| compound | symmetry | theory | remark | result |
|---|---|---|---|---|
| ordered K₀.₂₅Na₁.₇₅Se | P-43m, #215 | PBEsol | - | isotropic shear modulus μ (Hill approximation) 12.37 GPa; E_VRH 31.62 GPa; largest normal-mode wavenumber at the simulation cell's Brillouin-zone center 207.8 cm⁻¹; excess enthalpy over a mechanical mixture of Fm-3m Na₂Se and Fm-3m K₂Se 19.80 meV/atom; Poisson's ratio (Hill) 0.278; vL (polycrystal) 3.921 km/s |
| LuClI2 | P21/m | HSE06+D3(BJ) | - | isotropic shear modulus μ (Hill approximation) 9.40 GPa; E_VRH 24.26 GPa; largest normal-mode wavenumber at the simulation cell's Brillouin-zone center 238.0 cm⁻¹; Poisson's ratio (Hill) 0.291 |
| NiCu₂Al | P4/mmm, #123 | PET-OMAD-S (machine-learned potential) | - | isotropic shear modulus μ (Hill approximation) 65.15 GPa; E_VRH 171.3 GPa; elastic constant C11 199.3 GPa; elastic constant C12 143.0 GPa; elastic constant C13 123.5 GPa; elastic constant C33 207.0 GPa |
| ordered Hf₀.₂₅Ti₀.₇₅Zn | I4/mmm, #139 | SevenNet-l3i5 (machine-learned potential) | doubtful: it relaxed to a cell whose proportions differ from the given one's by over 8% | isotropic shear modulus μ (Hill approximation) 31.40 GPa; E_VRH 86.11 GPa; largest normal-mode wavenumber at the simulation cell's Brillouin-zone center 245.3 cm⁻¹; excess enthalpy over a mechanical mixture of P4/mmm TiZn and P4/mmm HfZn 30.74 meV/atom; Poisson's ratio (Hill) 0.371 |
| Mn2GeSe4 | I-42m | PBEsol | - | isotropic shear modulus μ (Hill approximation) 13.85 GPa; E_VRH 35.73 GPa; maximum site-projected spin moment 3.877 μB; Poisson's ratio (Hill) 0.290; vL (polycrystal) 3.074 km/s |
| WCu₅Al₄ | P4/mmm, #123 | SevenNet-l3i5 (machine-learned potential) | doubtful: it relaxed to a cell whose proportions differ from the given one's by over 8% | isotropic shear modulus μ (Hill approximation) 19.38 GPa; E_VRH 55.39 GPa; elastic constant C11 151.0 GPa; elastic constant C12 108.3 GPa; elastic constant C13 130.4 GPa; elastic constant C33 141.0 GPa |
| LaYIr2B2N2 | P4mm | PET-OMat-S (machine-learned potential) | - | isotropic shear modulus μ (Hill approximation) 88.50 GPa; E_VRH 230.9 GPa; elastic constant C11 276.0 GPa; elastic constant C12 157.5 GPa; elastic constant C13 139.0 GPa; elastic constant C33 352.9 GPa |
| TiMnGa | I4mm, #107 | PET-OMat-S (machine-learned potential) | - | isotropic shear modulus μ (Hill approximation) 72.41 GPa; E_VRH 187.2 GPa; elastic constant C11 231.7 GPa; elastic constant C12 122.2 GPa; elastic constant C13 111.5 GPa; elastic constant C33 206.3 GPa |
| AlWN₃ | P2₁/m, #11 | PBEsol | - | isotropic shear modulus μ (Hill approximation) 36.86 GPa; E_VRH 90.46 GPa; Poisson's ratio (Hill) 0.227; vL (polycrystal) 3.995 km/s; isotropic aggregate VS 2.373 km/s |
| BaSbAsO₆ | P312, #149 | PBEsol | - | isotropic shear modulus μ (Hill approximation) 47.56 GPa; E_VRH 123.8 GPa; elastic constant C11 222.9 GPa; elastic constant C12 99.79 GPa; elastic constant C13 53.65 GPa |
| ScRhAu₄ | C2/m, #12 | PET-OMAD-S (machine-learned potential) | - | isotropic shear modulus μ (Hill approximation) 47.83 GPa; E_VRH 130.9 GPa; Poisson's ratio (Hill) 0.368; vL (polycrystal) 3.824 km/s; isotropic aggregate VS 1.746 km/s; ΘD (elastic) 230.1 K |
| TiMo₂ | P4/nmm, #129 | PET-MAD-S 1.6 (machine-learned potential) | - | isotropic shear modulus μ (Hill approximation) 71.44 GPa; E_VRH 184.9 GPa; elastic constant C11 280.9 GPa; elastic constant C12 89.92 GPa; elastic constant C13 101.3 GPa; elastic constant C33 211.7 GPa |
| WTi₂Pt | P4/mmm, #123 | PET-OMAD-S (machine-learned potential) | - | isotropic shear modulus μ (Hill approximation) 70.60 GPa; E_VRH 188.7 GPa; elastic constant C11 285.6 GPa; elastic constant C12 136.0 GPa; elastic constant C13 159.7 GPa; elastic constant C33 247.7 GPa |
| BeCd₂S₃ | I-4m2, #119 | PBEsol | - | isotropic shear modulus μ (Hill approximation) 24.59 GPa; E_VRH 66.10 GPa; elastic constant C11 105.8 GPa; elastic constant C12 37.80 GPa; elastic constant C13 61.78 GPa |
| Nb₂TaMo₃ | Cmm2, #35 | PET-OMAD-S (machine-learned potential) | - | isotropic shear modulus μ (Hill approximation) 59.23 GPa; E_VRH 161.8 GPa; Poisson's ratio (Hill) 0.366; vL (polycrystal) 5.031 km/s; isotropic aggregate VS 2.315 km/s; ΘD (elastic) 305.7 K |
| PdPt5Sn2 | I4/mmm | SevenNet-0 (machine-learned potential) | - | isotropic shear modulus μ (Hill approximation) 28.27 GPa; E_VRH 80.54 GPa; largest normal-mode wavenumber at the simulation cell's Brillouin-zone center 161.1 cm⁻¹; excess enthalpy over a mechanical mixture of Pm-3m Pt₃Sn and Pm-3m Pd₃Sn -12.45 meV/atom; Poisson's ratio (Hill) 0.425; vL (polycrystal) 3.630 km/s |
| MgGe₃S₂Se₂ | R-3m, #166 | MACE-MPA-0 (machine-learned potential) | - | isotropic shear modulus μ (Hill approximation) 31.94 GPa; E_VRH 82.43 GPa; elastic constant C11 103.8 GPa; elastic constant C12 39.27 GPa; elastic constant C13 50.93 GPa; elastic constant C33 100.6 GPa |
| Rb₂CaMgF₆ | Fm-3m, #225 | PBEsol | - | isotropic shear modulus μ (Hill approximation) 35.27 GPa; E_VRH 89.05 GPa; elastic constant C11 123.5 GPa; elastic constant C12 31.93 GPa; elastic constant C44 29.59 GPa |
| CuIn₃N₂S₂ | P-4m2, #115 | PBEsol | - | isotropic shear modulus μ (Hill approximation) 35.89 GPa; E_VRH 96.32 GPa; elastic constant C11 163.6 GPa; elastic constant C12 57.60 GPa; elastic constant C13 86.97 GPa; elastic constant C33 125.0 GPa |
| CsSeO₄ | P-1, #2 | r²SCAN | - | isotropic shear modulus μ (Hill approximation) 8.14 GPa; E_VRH 20.62 GPa; Poisson's ratio (Hill) 0.266; vL (polycrystal) 2.572 km/s; isotropic aggregate VS 1.452 km/s |
| WCo₂Ni | I4/mmm, #139 | SevenNet-0 (machine-learned potential) | - | isotropic shear modulus μ (Hill approximation) 70.76 GPa; E_VRH 193.3 GPa; elastic constant C11 285.2 GPa; elastic constant C12 221.5 GPa; elastic constant C13 213.4 GPa; elastic constant C33 295.9 GPa |
| Hf2SnN MAX phase | P63/mmc | SevenNet-0 (machine-learned potential) | - | isotropic shear modulus μ (Hill approximation) 45.37 GPa; E_VRH 122.9 GPa; elastic constant C11 208.6 GPa; elastic constant C12 98.63 GPa; elastic constant C13 118.6 GPa; elastic constant C33 178.3 GPa |
| Li₂ZnBrCl₃ | Cm, #8 | PET-OMAD-S+D3(BJ) (machine-learned potential) | - | isotropic shear modulus μ (Hill approximation) 7.95 GPa; E_VRH 21.07 GPa; largest normal-mode wavenumber at the simulation cell's Brillouin-zone center 394.5 cm⁻¹; excess enthalpy over a mechanical mixture of P-42m Li₂ZnBr₄ and P-42m Li₂ZnCl₄ 1.475 meV/atom; Poisson's ratio (Hill) 0.326; vL (polycrystal) 3.272 km/s |
| Hg₅S₂Se₂Te | I-4m2, #119 | Stillinger-Weber (force field) | - | isotropic shear modulus μ (Hill approximation) 18.29 GPa; E_VRH 49.31 GPa; elastic constant C11 76.92 GPa; elastic constant C12 37.38 GPa; elastic constant C13 46.04 GPa; elastic constant C33 74.35 GPa |